{"compound": "Al₂CaSiO₆", "space_group": "Cc", "method": "r²SCAN", "remark": "signs depend on the cell's orientation", "second-order nonlinear coefficient d33 [pm/V]": -0.10}
{"compound": "Au₂BaKH₆", "space_group": "C2/c", "method": "r²SCAN", "Au-site V_zz [×10²¹ V/m²]": -66.9, "Au-site field-gradient asymmetry parameter": 0.49, "Au quadrupolar coupling constant C_Q (absolute value) [MHz]": 884, "Au NQR frequency ν_NQR (highest line) [MHz]": 460}